We ran rev-vdW-DF2 on the band of the Mo-O stretch of O bonded to Mo and Si (mixed with the Si-O stretch of O bonded to Mo and Si; one mode per cell) at the reacting site after the step O-MoCl4* + H2O + H2O → O-MoCl3(OH)* + HCl + H2O (earlier: MoCl5 binds at O-H and loses Cl as HCl) on hydroxylated (101) face of α-cristobalite SiO$_{2}$ with 4.9 OH nm⁻² present as single silanols (lateral cell size 1.6 nm²) (remark: such values missed their lab check in r2SCAN+rVV10; the product may have lower forms) and found that its harmonic frequency ω is 935 cm^-1. We ran HSE06 at r2SCAN's lattice on Au on Si's site next to interstitial C in diamond cubic Si (space group Fd-3m) (charge -2, Cs symmetry, local vibrational mode: the highest of 2) and found that its harmonic vibrational frequency (64-site supercell, single k-point) is 996 cm^-1.